First-principles data

Task: estimate the MACE-MPA-0 (machine-learned potential) result for TaTi3C (#221).
Answer: compression modulus 151 GPa